First-principles data

According to r2SCAN, carbon in the (001) face of silicon at +4 percent strain with the bismuth chemical potential set to Δμ = −0.48 eV has a surface energy (E_surf) of 0.882 J/m², a potential at the clearing threshold of -1.09 eV, an averaged surface stress of -0.437 N/m, a distance to the nearest boundary in the phase diagram of 0.41 eV and an energy change upon segregation ΔE_seg of -0.111 eV.